amorphous InGaZnO₄, O atom (bonded to 2 In, 1 Ga and 1 Zn; 2.87 Å from the defect) at an O vacancy with one H 2.4 Å away (charge -1; as H on metal; the missing O was bonded to 3 In and 1 Ga; the metals nearest to the vacant site are Ga at 1.4 Å, In at 1.9 Å, In at 2.1 Å, In at 2.5 Å and Ga at 3.4 Å); DFT (r2SCAN) (remark: such values missed their lab check; a learned potential made the glass; it may ionize in a larger cell; metals trap two of the electrons, and in HSE06 such forms are almost never as stable as charge +1; the sign means little, as η is near 1); quadrupole coupling C_Q of ¹⁷O 2.10 MHz; field-gradient asymmetry η 0.93
O interstitial near the amorphous HfO₂/amorphous SiO₂ interface, 6.0 Å into the amorphous HfO2 from interface 1, bonded to 2 O at charge +2, bonded to 3 Hf at charge -2; hybrid DFT (HSE06) (remark: one site in one model; this method missed its lab check); effective correlation energy U (charge +1) 0.07 eV
PbZr₀.₅Ti₀.₅O₃(001) thin-film capacitor (polar tetragonal P4mm phase) with TiN(001) electrodes at zero bias (short circuit), 16 cation planes thick, ending in (Zr,Ti)O2 below and PbO above, ordered alloy, rock-salt TiN strained to fit the film, abrupt single-domain model, polarized away from the top interface; TASK on r2SCAN+rVV10 geometries (remark: the same calculation in HSE06 missed its lab check; the electrode is strained by up to 5.5%; sensitive to spin; carriers spilled into the film in r2SCAN+rVV10, so barriers and fields reflect a pinned band edge, not the interface; electrons in the film probably pin an interface's barrier); electron barrier (interface that the polarization points away from) 0.06 eV; electron barrier (interface that the polarization points toward) -0.23 eV; hole barrier (interface that the polarization points away from) 3.34 eV; hole barrier (interface that the polarization points toward) 3.64 eV
amorphous In-Ga-Zn-O (In:Ga:Zn = 4:1:1), In atom (bonded to 6 O; 3.10 Å from the defect) at an O vacancy holding two H (charge +2; as one H on metal and a hydroxyl; the missing O was bonded to 3 In; nearest metals In at 2.1 Å, In at 2.1 Å, In at 2.2 Å, In at 3.0 Å and In at 3.5 Å); LAK on r2SCAN geometries (remark: such values missed their lab check, which had only other elements; a learned potential made the glass; the structure isn't a minimum in HSE06); quadrupole coupling C_Q of ¹¹⁵In 112 MHz
Ta (tantalum metal) (Im3̄m, cubic), Ta-site Nb impurity at the edge dislocation (b = 1/2⟨111⟩), Burgers vector 1/2⟨111⟩, line along ⟨112⟩, glide plane (110), one defect per 8.0 Å of line; DFT (PBEsol); distance from Nb to its nearest atom (at the core) 2.58 Å; Löwdin charge of Nb (at the core) 0.04 e; distance of its best site from the core's centre 4.3 Å; excess Voronoi volume of its best site in the clean core -1.8 %
interstitial La in amorphous Si₄O₅N₂, charge +3, mean over cells' lowest sites; DFT (r2SCAN) (remark: a learned potential made the glass); Bader charge of La 2.26 e; net spin moment 0.0 μB
AlN (aluminum nitride), point defect Mo(Al), charge 0, spin 1/2, about Cs symmetry; PBEsol on HSE06 geometries (remark: the ground state is unsure); net spin on all the Al atoms 0.08 electrons; net spin on all the Mo atoms 0.73 electrons; net spin on all the N atoms 0.19 electrons
ordered Hf₀.₅Zr₀.₅O₂ (Pc, monoclinic), point defect Pt(Hf), polar orthorhombic phase, Hf and Zr in alternate (001) planes, charge -3, spin 1/2, about C1 symmetry, nucleus: Hf with 7 O at 1.99 to 2.29 Å, 3.21 Å from the atom with the most spin; r2SCAN on HSE06 geometries (remark: this charge is never the stable one); net spin on the atom (in its Voronoi cell) -0.004 electrons